Computed values

Compound, System, Method, Remark, "Relaxed S-H bond length, charge 0 [Å]", Harmonic-approximation S-H stretch wavenumber ν̃ at q = 0 [1/cm], "Fundamental S-H stretch frequency (anharmonic), charge state 0 [1/cm]", "Harmonic S–D stretching frequency, charge state 0 [1/cm]", "Anharmonic stretch wavenumber of the S-D bond, charge 0 [1/cm]"
a Ge dangling bond (backed by two Si and one Ge) with added SH near the interface of SiO2 on relaxed Si0.5Ge0.5(001), 0.9 Å into the Si0.5Ge0.5 from interface 1, DFT (r2SCAN), one site in one model; this method missed its lab check, 1.338, 2715, 2620, 1950, 1900